Computed values

Crystal; Space group; System; Method; Remark; Result
tetragonal RuO2; P4_2/mnm; V_Ru–F complex, F in V_Ru (2 Ru, 2 O nearby), displaced host O, solution energy with vacancy formation, F from HF, H2 released, μ_Ru = elemental Ru; r2SCAN+rVV10 on rescaled r2SCAN geometries; "not checked against measurements; run without spin, though r2SCAN would give the crystal moments"; "solution energy without ZPE correction 6.24 eV; solution energy including r2SCAN zero-point energy 6.19 eV"
TiSi; Pnma; dissolved Ir, rich limits set by the pure elements or spontaneous vacancies, ignoring other compounds; PBEsol on r2SCAN geometries; "the same calculation in r2SCAN missed its lab check; this route is in doubt"; "activation energy for Si-vacancy-mediated diffusion at equilibrium under Ti-rich conditions, referenced to the most stable site 3.61 eV; equilibrium activation energy Q for diffusion via Si vacancies in the Si-rich limit, measured from its lowest-energy site 6.30 eV"
wurtzite InN; P63mc; Ir on In's site; r2SCAN meta-GGA; the spin is unsure; "unpaired-spin count for q = +3 1; unpaired-spin count for q = +2 0.0; μ_Ir in the PAW sphere at defect charge state q = +3 0.36 μB"
dissociation of adsorbed Si3H8 into adsorbed SiH3SiHSiH3 and H on F-covered, Si-terminated tetragonal MoSi2(112) (14.5 F nm⁻²); -; simulation cell of 1.24 nm² in the surface plane; harmonic transition-state theory on optB88-vdW//rev-vdW-DF2; "the same calculation in rev-vdW-DF2 missed its lab check on clean surfaces' barriers; the layer has a lower arrangement that the search missed; the surface itself rearranges; counts from the reactant's rearranged layer; may include a further rebuilding of the surface"; log10 of the reactive sticking probability at 300 °C, assuming no blocking by the layer -9.7
gas-phase ligand-exchange reaction PtF6 + GeH4 → PtHF5 + GeH3F; -; -; r2SCAN-D4//ωB97X-D3(BJ); "not checked against measurements; a species has a lower, rearranged form; strong spin-orbit coupling is left out"; ΔH of reaction at 298 K -126.2 kJ mol⁻¹
amorphous In-Ga oxide (In:Ga = 3:1); -; "In atom (bonded to 5 O; 2.85 Å from the defect) at interstitial H (charge -1; as H on metal; nearest metals In at 1.8 Å, In at 2.1 Å, In at 2.8 Å, In at 2.9 Å and In at 3.5 Å)"; LAK on r2SCAN geometries; "such values missed their lab check, which had only other elements; a learned potential made the glass; usually not the lowest form at this charge"; ¹¹⁵In C_Q 178 MHz
gas-phase ligand exchange Ti(CH3)2Cp2 + AlH3 → TiH(CH3)2Cp + AlH2Cp; -; -; ωB97X-D3(BJ); -; "entropy of reaction at 298 K and 1 bar 76.7 J/(mol K); zero-point vibrational energy contribution to the heat of reaction -11.0 kJ mol⁻¹"
α-cristobalite SiO2(101) at a single-silanol coverage of 4.9 groups/nm²; -; etch step (*O)SiF2(CH3) + HCl(g) → *OH + SiClF2(CH3)(g) (HCl breaking the last Si-O back bond), periodic slab with a lateral area of 1.63 nm²; HSE06-D3(BJ)//r2SCAN+rVV10 with a ωB97M-V cluster correction; r2SCAN+rVV10 missed its lab check on barriers; "reaction barrier measured from the adsorbed initial state 1.28 eV; transition state energy ETS referenced to the free reactants 0.93 eV; reverse barrier height measured from the adsorbed product state 0.75 eV; overall barrier height (greatest energy of any state above any preceding one, desorption steps included) 1.28 eV"
β-Si3N4(0001) with 6.0 NH2/nm² and 6.0 NH/nm²; -; band of the N-H stretch of weakly hydrogen-bonded NH bonded to two Si (one mode per cell) at the reacting site after the step N-H* + Hf(OMe)4 → N-Hf(OMe)3* + MeOH, lateral cell size 1.5 nm²; r2SCAN+rVV10; "such values missed their lab check in r2SCAN+rVV10; the product may have lower forms; rough for a hydrogen-bonded group"; Morse estimate of the anharmonic vibrational wave number 3303 cm^-1
PtF6 adsorbed on Si-terminated PtSi(011) (axes b < a < c) carrying 5.7 preadsorbed Cl per nm²; -; simulation cell of 1.58 nm² in the surface plane; r2SCAN+rVV10//rev-vdW-DF2; "the same calculation in rev-vdW-DF2 missed its lab check on clean surfaces; the surface itself rearranges; the layer rearranges into a higher form than its reference, and a lower one may exist; an adsorbed state may be short-lived"; adsorption energy E_ads (negative = bound) -4.92 eV
reaction star-C4* → CCC* + C* on Al/Co-terminated CoAl(110); -; star-C4: three bare carbon atoms around a fourth; harmonic transition-state theory on rev-vdW-DF2; "this method missed its lab check on barriers; the program warned about an electronic state"; log10 of the reverse reaction rate per site in s⁻¹ at unit coverages and 300 °C -4.1
an isolated pair of neutral La and Pb atoms; -; lowest electronic state found, relative to the separate atoms; scalar-relativistic LDA; "not checked against measurements; lacks spin-orbit coupling, which matters here"; "interaction energy at a separation of 1.2 Å 161.3 eV; interaction energy at a separation of 1.3 Å 109.2 eV; interaction energy at a separation of 1.4 Å 74.82 eV; interaction energy at a separation of 1.5 Å 51.42 eV; interaction energy at a separation of 1.6 Å 35.09 eV; interaction energy at a separation of 1.8 Å 15.15 eV"